{"compound": "tantalum trialuminide", "system": "film with its surfaces parallel to the (100) planes, thickness ≈ 8 Å, In substituted for the outermost Al", "method": "DFT-LDA", "density of states within about 0.2 eV of the Fermi energy [states/eV per atom]": 0.649}
{"compound": "tetragonal diplatinum silicide(100)", "system": "film thickness 9.8 Å", "method": "GGA-PBEsol", "remark": "doubtful", "density of states within about 0.2 eV of the Fermi energy [states/eV per atom]": 0.431}
{"compound": "manganese aluminum boride MAB phase(100)", "system": "film thickness 7.2 Å", "method": "GGA-PBEsol", "density of states within about 0.2 eV of the Fermi energy [states/eV per atom]": 0.625, "degree of spin polarisation around EF [%]": 2.16, "maximum atom-resolved spin moment [μ_B]": 2.383}
{"compound": "B2 RuAl", "space_group": "Pm-3m", "system": "(110) surface, 8.4 Å film", "method": "r2SCAN meta-GGA", "density of states within about 0.2 eV of the Fermi energy [states/eV per atom]": 0.808}